PBEsol+U predicts that HfGeZrTiO<sub>8</sub> (#3) (remark: doubtful) has a hole eff. mass (directional harmonic avg.) of 2.597 m₀. r2SCAN+rVV10 gives an ultrathin sheet of molybdomenite (PbSeO<sub>3</sub>) (3L) (remark: doubtful) a hole eff. mass (directional harmonic avg.) of 2.284 m₀. PW91 predicts that Cs2PdHgI6 (I4/mmm) (remark: doubtful) has a hole eff. mass (directional harmonic avg.) of 1.104 m₀. RPBE gives paraelectric LiTaO<sub>3</sub> a hole eff. mass (directional harmonic avg.) of 1.814 m₀. PBE+D3(BJ) gives a sheet of ZnSn3O4 (I4mm) (3 layers) a hole eff. mass (directional harmonic avg.) of 1.064 m₀. DFT (LDA) predicts that an ultrathin sheet of SnGeS<sub>4</sub> (#88) (2L) (remark: doubtful) has a hole eff. mass (directional harmonic avg.) of 0.733 m₀. PBEsol+U gives HfZrTi<sub>2</sub>O<sub>8</sub> (#89) (remark: doubtful) a hole eff. mass (directional harmonic avg.) of 2.435 m₀. PBE+D3(BJ) gives an ultrathin sheet of Si<sub>2</sub>AsP (#8) (1L) a hole eff. mass (directional harmonic avg.) of 0.369 m₀. optB86b-vdW gives an ultrathin sheet of WMoS<sub>3</sub>Se (#6) (3L) a hole eff. mass (directional harmonic avg.) of 0.992 m₀. DFT-r2SCAN gives Na2NbSbO6 (R3) (remark: doubtful) a hole eff. mass (directional harmonic avg.) of 4.149 m₀. optB88-vdW gives TiSnSi<sub>2</sub>O<sub>8</sub> (#156) a hole eff. mass (directional harmonic avg.) of 1.691 m₀. WC gives Sc<sub>4</sub>In<sub>2</sub>GaAlN<sub>8</sub> (#8) (remark: doubtful) a hole eff. mass (directional harmonic avg.) of 0.575 m₀. DFT-PBEsol gives SnSi<sub>3</sub>S<sub>8</sub> (#5) (remark: doubtful) a hole eff. mass (directional harmonic avg.) of 1.584 m₀. DFT-PBE gives Cs2LiSbI4Br2 (Pm) (remark: doubtful) a hole eff. mass (directional harmonic avg.) of 0.327 m₀. PBEsol+D3(BJ) gives Zn<sub>4</sub>Te<sub>2</sub>SeS (#111) a hole eff. mass (directional harmonic avg.) of 0.222 m₀, a VRH shear modulus G of 22.93 GPa, an isotropic Young's modulus in the Voigt–Reuss–Hill (VRH) scheme of 60.80 GPa, a maximum zone-centre phonon frequency ω<sub>max</sub> of the modelled cell of 291.7 1/cm, an E<sub>mix</sub> (ref. Zn<sub>4</sub>Te<sub>3</sub>Se and Zn<sub>4</sub>SeS<sub>3</sub>, both P-43m) of 29.06 meV per atom and a Poisson's ratio (Voigt–Reuss–Hill average) of 0.326. DFT-r2SCAN predicts that GaAl<sub>5</sub>Sb<sub>2</sub>As<sub>4</sub> (#25) has a hole eff. mass (directional harmonic avg.) of 0.247 m₀ and an E<sub>mix</sub> (ref. GaAl<sub>5</sub>As<sub>6</sub> and GaAl<sub>5</sub>Sb<sub>6</sub>, both Pmm2) of 18.69 meV per atom.